DFT results

the aqueous cleavage of the Si-O bond of SiF3-OHf(OH)3 (a cluster model of a silicate of Hf) by HF, 3 further explicit waters, etchant at 1 mol/L, associative path by B3LYP-D4/C-PCM (remark: this method missed its lab check; the metal has fewer neighbors than in many solids, so may react far more easily than its film; the metal may hold too few waters; forms with a further bridge, which can be much lower, were left out) => Gibbs energy change at 25 °C on going from the structure at the foot of the ωB97M-V barrier to the one at its top 36.7 kJ mol⁻¹